Computed values

[DD-RSH-CAM] ZnInGaO4 in R3m, Rh on Zn's site (remark: less sure for a partly filled d or f shell; the host's gap may be too wide): transition level above valence band (+3/+2) = 1.40 eV, transition level below conduction band (+3/+2) = 3.07 eV, transition level above valence band (+2/+1) = 1.91 eV, transition level below conduction band (+2/+1) = 2.56 eV, transition level above valence band (+1/0) = 3.83 eV, transition level below conduction band (+1/0) = 0.63 eV
[HSE06] alpha-Si₃N₄, bromine-on-nitrogen substitution, Wyckoff 6c, CN = 3 (Si), d_avg = 1.73 Å (remark: a charge may not be stable; the carriers may be the host's own; the host's gap may be too narrow): transition level above valence band (-2/-3) = 5.80 eV, transition level below conduction band (-2/-3) = 0.34 eV, transition level above valence band (-3/-4) = 6.00 eV, transition level below conduction band (-3/-4) = 0.13 eV
[DD-RSH-CAM] HfZrO4 in Cmmm, As on Hf's site (remark: this method missed its lab check): transition level above valence band (+1/-1) = 3.52 eV, transition level below conduction band (+1/-1) = 2.93 eV
[rev-vdW-DF2] W on S's site beside a vacancy of S in the same plane in free-standing monolayer 2H-WS2 (remark: such values missed their lab check): transition level above valence band (+1/0) = 0.22 eV, transition level below conduction band (+1/0) = 1.64 eV, transition level relative to the vacuum level (+1/0) = -5.71 eV, transition level above valence band (0/-1) = 1.57 eV, transition level below conduction band (0/-1) = 0.29 eV, transition level relative to the vacuum level (0/-1) = -4.35 eV
[DD-r²SCAN] low quartz (SiO₂), yttrium-on-silicon substitution, M_tot = 2 μ_B at q = +1, M_tot = 1 μ_B at q = 0 (remark: it has rearranged away from the named sites; the same atoms are lower as another defect): transition level above valence band (+1/0) = 2.88 eV, transition level below conduction band (+1/0) = 7.70 eV
[r2SCAN] monoclinic HfO₂ in No. 14, cadmium-on-hafnium substitution, M_tot = 1 μ_B at q = -1, M_tot = 0 μ_B at q = -2 (remark: one charge is never the lowest (negative U); this method missed its lab check): transition level above valence band (-1/-2) = 0.49 eV, transition level below conduction band (-1/-2) = 4.10 eV
[r²SCAN+rVV10 + spin-orbit coupling] V_Hf center (V = vanadium) in free-standing monolayer HfSe₂ (1T polytype) (remark: a shallow level, mostly set by the cell's size; depends on the cell's size; such values missed their lab check): transition level above valence band (0/-1) = 0.17 eV, transition level below conduction band (0/-1) = 0.61 eV, transition level relative to the vacuum level (0/-1) = -5.54 eV
[r²SCAN with HSE06 band edges] cubic diamond (C), argon in an interstitial position (remark: the carriers may be the host's own; a lower state may be missing; an unsure finite-size correction; the host's gap may be too narrow): transition level above valence band (+2/+1) = 0.82 eV, transition level below conduction band (+2/+1) = 4.47 eV
[r2SCAN] monoclinic ZrO2 in P21/c, S on O's site, on the O site with 3 Zr neighbours at a mean 2.09 Å, net spin 1 μB at charge +3 and 0 μB at charge +2, in a metastable form at charge +2 (remark: it has rearranged away from the named sites; one charge is never the lowest (negative U); this method missed its lab check): transition level above valence band (+3/+2) = 0.45 eV, transition level below conduction band (+3/+2) = 3.70 eV
[r²SCAN with HSE06 band edges] Cu2O in Pn-3m, F on O's site (remark: spin-orbit coupling matters here, and is left out; may be too deep; the carriers probably lie mostly on the host's atoms; this method missed its lab check): transition level above valence band (0/-1) = 0.99 eV, transition level below conduction band (0/-1) = 1.04 eV
[r2SCAN] zinc-blende SiC, oxygen-on-carbon substitution neighboring a phosphorus-on-silicon substitution, lowest formation energy configuration for each q (remark: the pair may not be bound; one charge would lose its carrier to a band; not checked against measurements): transition level above valence band (+3/+2) = -0.07 eV, pressure coefficient of the transition level's height above the valence band (+3/+2) = 5 meV/GPa, pressure coefficient of the transition level's depth below the conduction band (+3/+2) = -8 meV/GPa
[DD-RSH-CAM] MgO in Fm-3m, Se on O's site (remark: the carriers may be the host's own; a charge may not be stable; the host's gap may be too wide): transition level above valence band (+4/+1) = 2.03 eV, transition level below conduction band (+4/+1) = 6.50 eV
[DD-RSH-CAM] argutite (GeO₂), titanium-on-germanium substitution (remark: not converged with the cell's size; less sure for a partly filled d or f shell; a charge may not be stable; the host's gap may be too wide; this method missed its lab check): transition level above valence band (+2/+1) = 0.20 eV, transition level below conduction band (+2/+1) = 5.04 eV
[G0W0@r²SCAN + r²SCAN+rVV10 relaxation energies] monoclinic As₂Se₃, magnesium-on-arsenic substitution, Wyckoff position 4e, coordinated by 3 Se at 2.42 Å on average (remark: a charge may not be stable; not converged with the cell's size; not checked against measurements): transition level above valence band (+3/+1) = 0.14 eV
[DD-r²SCAN] GaN, boron-on-gallium substitution, lowest formation energy configuration for each q (remark: not checked against measurements): transition level above valence band (+1/0) = 0.30 eV, pressure coefficient of the transition level's height above the valence band (+1/0) = -42 meV/GPa, pressure coefficient of the transition level's depth below the conduction band (+1/0) = 80 meV/GPa
[r²SCAN+rVV10 + spin-orbit coupling] C on B's site beside a vacancy of N in free-standing monolayer h-BN (remark: an unsure charge correction; such values missed their lab check): transition level above valence band (-1/-2) = 5.62 eV, transition level relative to the vacuum level (-1/-2) = -0.42 eV